First-principles data

Within rev-vdW-DF2, C2H5 adsorbed on Mo(110) precovered with 10.7 O per nm² (1.12 nm² cell) (remark: the layer has a lower arrangement that the search missed) is found to have a shortest bond from adsorbate C to surface Mo of 2.28 Å, a longest C-H bond length within the adsorbate of 1.11 Å and a C-C bond length within the adsorbate of 1.54 Å.